{"compound": "PdMoNb", "space_group": "P4/nmm, tetragonal", "method": "HSE", "remark": "without LO-TO splitting", "highest optical phonon frequency at Γ [cm⁻¹]": 283}
{"compound": "alpha-zinc pyrovanadate", "space_group": "C2/c, monoclinic", "method": "r²SCAN", "shortest center-to-vertex distance in the O coordination polyhedron [Å]": 1.659, "largest O–ligand distance in the first coordination shell [Å]": 1.772}
{"compound": "rock-salt potassium fluoride", "system": "(111) biaxial strain, ε = -1.6%", "method": "DD-RSH-CAM", "calculated band gap Eg [eV]": 12.55, "expt.": "unstrained KF (rocksalt, Fm-3m): band gap 10.7 eV"}
{"compound": "RhTi2C", "space_group": "P6_3/mmc, hexagonal", "method": "r²SCAN", "electron-phonon resistivity at 300 K [μΩ-cm]": 15.0}
{"compound": "Ag2IrRuLa4", "space_group": "Pm, monoclinic", "method": "r²SCAN", "formation energy per atom [eV atom⁻¹]": -0.47}
{"compound": "Ni9PtMn2", "space_group": "P-3m1, trigonal", "method": "PBEsol+SOC", "remark": "doubtful: it includes the strain energy of another functional's geometry", "E_mix (ref. MnNi3 and PtNi3, both Pm-3m) [meV atom⁻¹]": 14.53}
{"compound": "AgPdEr2", "space_group": "P4/mmm, tetragonal", "method": "MACE-MPA-0 (machine-learned potential)", "average volume per atom [Å^3/atom]": 22.3}
{"compound": "Al5P2As3", "space_group": "I-4m2, tetragonal", "system": "pressure: 1.5 GPa", "method": "HSE", "calculated smallest valence-to-conduction band gap at the same k-point [eV]": 2.220}